DFT results

Formula & System & Method & Remark & Quadrupole coupling C_Q of ¹⁷O [MHz] \\
\hline
low-density non-crystalline InGaZnO4 (mass density 5.24 g/cm³) & O atom (bonded to 2 In, 1 Ga and 1 Zn; 3.83 Å from the defect) at an O vacancy holding one H (charge -1; as H on metal; the missing O was bonded to 2 In and 1 Ga; nearest metals Ga at 1.8 Å, In at 2.2 Å, In at 2.5 Å, Ga at 3.2 Å and In at 3.5 Å) & HSE06 on r²SCAN geometries & such values missed their lab check; a learned potential made the glass; metals trap two of the electrons, and in HSE06 such forms are almost never as stable as charge +1; includes a lasting rearrangement of the glass & -2.94 \\